Calculated properties

Na3Al3P4 [P-43m] was studied in r2SCANh, where its ΔHf equals -0.3 eV per atom.
cobalt monoboride [No. 141] was studied in r²SCAN, where its ΔHf equals -0.3 eV per atom.
Within r2SCAN+rVV10, rock-salt ZrN [Fm-3m] is found to have a ΔHf of -2.0 eV per atom. In the lab, it shows a formation enthalpy of -365.5 kJ/mol (298 K).
TiHfTe [No. 12] (non-spin-polarized) was studied in r2SCAN+rVV10, where its ΔHf equals -0.5 eV per atom.